DFT results

Ni₂In₃ [P3̄m1, no. 164], Ir substitutional on Ni, substituted fraction x = 1/12 / HSE06 hybrid DFT / DOS within ~0.4 eV of EF 0.274 states/eV per atom
Ba₂Au₅Ag₅ [Pmmm, no. 47], neutral Ag monovacancy (next to 3 Ag and 5 Au), supercell of 24 atoms / r2SCAN meta-GGA / DOS within ~0.4 eV of EF 0.366 states/eV per atom
Sc₅CN₄ [I4/m, no. 87], neutral Sc monovacancy (next to 2 C and 4 N), supercell of 30 atoms / DFT (PBEsol) / DOS within ~0.4 eV of EF 0.410 states/eV per atom
HfRh₆Si₄ [P6̄m2, no. 187], neutral Si monovacancy (9-fold site), supercell of 33 atoms / HSE06 hybrid DFT / DOS within ~0.4 eV of EF 0.305 states/eV per atom
Co₂FeAl [Fm3̄m, no. 225], Au substitutional on Al, substituted fraction x = 1/8 / r2SCAN meta-GGA / DOS within ~0.4 eV of EF 0.347 states/eV per atom / spin polarization near the Fermi level -6.94 % / net magnetic moment of the simulation cell (spin only) 43.95 μB / largest atomic spin magnetic moment 2.974 μB
Zr2TiSn [P4/mmm], neutral Ti vacancy, 32-atom cell / r²SCAN+SOC / DOS within ~0.4 eV of EF 1.173 states/eV per atom
CaAg₈Zn₄ [C2/m, no. 12], neutral Zn monovacancy, supercell of 26 atoms / HSE06 hybrid DFT / DOS within ~0.4 eV of EF 0.281 states/eV per atom
Hf3IrAu2Al3 [P31m], neutral Hf-on-Au antisite, 27-atom cell / HSE06 hybrid DFT / DOS within ~0.4 eV of EF 0.401 states/eV per atom
Hf₂SiAsTe₂, neutral Si monovacancy in a sheet, supercell of 54 atoms / AM05 (remark: doubtful) / DOS within ~0.4 eV of EF 0.236 states/eV per atom
Ca2RuZn3 [R-3m], Eu substituting for Ca, 1 in 8 / HSE06 hybrid DFT / DOS within ~0.4 eV of EF 0.416 states/eV per atom / spin polarization near the Fermi level 2.99 % / net magnetic moment of the simulation cell (spin only) 7.293 μB / largest atomic spin magnetic moment 6.986 μB
T′-La₄Ni₃O₈, Cu substitutional on Ni (site 2 of 2), substituted fraction x = 1/6 / r2SCAN meta-GGA / DOS within ~0.4 eV of EF 0.107 states/eV per atom / spin polarization near the Fermi level 11.69 % / net magnetic moment of the simulation cell (spin only) 2.999 μB / largest atomic spin magnetic moment 0.796 μB
MgAuAg₃ [C2/c, no. 15], Li substitutional on Mg, substituted fraction x = 1/6 / DFT (PBEsol) / DOS within ~0.4 eV of EF 0.264 states/eV per atom
Ti₃FeAl₃Si₂ [P6̄2m, no. 189], vanadium substitutional on Ti, doped with 16.7% vanadium / SCAN / DOS within ~0.4 eV of EF 0.673 states/eV per atom
Hf₄NbC₂N₃ [Cm, no. 8], neutral Hf monovacancy (site 4 of 4), supercell of 30 atoms / DFT-LDA / DOS within ~0.4 eV of EF 0.239 states/eV per atom
MnFe₂Pt₂Ni₅ [P4mm, no. 99] / HSE06 hybrid DFT / DOS within ~0.4 eV of EF 0.375 states/eV per atom / spin polarization near the Fermi level -41.06 % / largest atomic spin magnetic moment 3.894 μB
HfTaVC₂ [R3m, no. 160], B substitutional on C (next to 3 Ta and 3 V), substituted fraction x = 1/14 / HSE06 hybrid DFT / DOS within ~0.4 eV of EF 0.412 states/eV per atom
IrAl₃ [P6₃/mmc, no. 194], Pt substitutional on Ir, doped with 5.56% platinum / r2SCAN meta-GGA / DOS within ~0.4 eV of EF 0.200 states/eV per atom
Cu₃AsS₄ [P4̄3m, no. 215] / DFT-LDA / DOS within ~0.4 eV of EF 0.407 states/eV per atom
Hf₃V₂Se₁₀ [P1̄, no. 2] / rVV10 / DOS within ~0.4 eV of EF 0.495 states/eV per atom / spin polarization near the Fermi level 68.71 % / largest atomic spin magnetic moment 1.290 μB
Mg2Ir5B2Ge [P4/mbm], Sn substituting for Ge, 1 in 4 / r2SCAN meta-GGA / DOS within ~0.4 eV of EF 0.150 states/eV per atom
SrAuO₂ [R3̄m, no. 166] / TM / DOS within ~0.4 eV of EF 1.141 states/eV per atom
Ta₂Ru₅Al₃ [P1̄, no. 2], Hg substitutional on Al (site 1 of 2), substituted fraction x = 1/9 / r²SCAN+D3(BJ) / DOS within ~0.4 eV of EF 0.395 states/eV per atom
La₂Au₃CuAl₄ [P4̄m2, no. 115] / DFT (PBEsol) / DOS within ~0.4 eV of EF 0.560 states/eV per atom
RhPd₃Te₆ [R3, no. 146], neutral Te monovacancy (site 1 of 2), supercell of 30 atoms / HSE06 hybrid DFT / DOS within ~0.4 eV of EF 0.442 states/eV per atom
W₂FeB₂ [P4/mbm, no. 127], C substitutional on B, substituted fraction x = 1/12 / DFT-LDA / DOS within ~0.4 eV of EF 0.598 states/eV per atom / spin polarization near the Fermi level -34.51 % / net magnetic moment of the simulation cell (spin only) 8.559 μB / largest atomic spin magnetic moment 1.350 μB
Ni₂Au₃CuSn₆ [P3̄1m, no. 162] / HSE06 hybrid DFT / DOS within ~0.4 eV of EF 0.325 states/eV per atom
LaSc₂Ga₂ [I4/mmm, no. 139], Ta substitutional on Sc, substituted fraction x = 1/10 / optB88-vdW / DOS within ~0.4 eV of EF 1.018 states/eV per atom
CaMg4Rh [Pmma], neutral Mg-on-Rh antisite, 24-atom cell / r2SCAN meta-GGA / DOS within ~0.4 eV of EF 0.521 states/eV per atom
La₂Ir₂Cu [C2/m, no. 12] / DFT (PBEsol) (remark: doubtful: it relaxed to a cell whose proportions differ from the given one's by over 8%) / DOS within ~0.4 eV of EF 0.625 states/eV per atom
Co₂Ni₅Pd [Pm, no. 6] / DFT (PBEsol) / DOS within ~0.4 eV of EF 1.312 states/eV per atom / spin polarization near the Fermi level -63.67 % / largest atomic spin magnetic moment 1.736 μB / mixing enthalpy with respect to R3̄m CoNi₃ and R3̄m CoPd₃ 37.13 meV atom⁻¹
KCuFCl₂ [I4/mcm, no. 140] / HSE06 hybrid DFT / DOS within ~0.4 eV of EF 0.150 states/eV per atom
La₂Ru₅Si₄ [Fmmm, no. 69], Au substitutional on Ru (site 2 of 3), doped with 20% gold / DFT-LDA / DOS within ~0.4 eV of EF 0.508 states/eV per atom